Simulation summary

When La4InSb2 (I-42d) is calculated with r²SCAN+rVV10, the average formation energy E_f for a vacancy set is 1.73 eV.
We ran r²SCAN on the (010) facet of Y2ReC2 (Pnma) and found that its E_surf is 1.48 J m⁻².
We ran PBEsol's bands and phonons, by Fröhlich's formula on normal spinel MgAl2O4 and found that its Fröhlich polaron coupling constant (electron or hole, whichever is larger) is 6.6.
We ran DD-r²SCANH with spin-orbit coupling on In2TeS2 (Cmc21) and found that its DD-r²SCANH direct–fundamental gap difference Eg,dir − Eg is 0.01 eV.
When MnCo3B4 (Pm) (without spin polarization) is calculated with r²SCAN, the E_f is -0.23 eV per atom.
We ran r²SCAN on Ta4NiB (P4/nbm) and found that its atomic volume is 14.6 Å³ per atom.
We ran r²SCAN on Pt9Ag17Si (R3m) and found that its K0 is 141 GPa.
When Cu2HgSiS4 (Pmn21) is calculated with r²SCAN, the hydrogenic donor ionization energy ED is 19.9 meV, the orbit radius of a donor electron in the hydrogenic model is 29.3 Å and the static dielectric constant for point-charge screening is 12.4.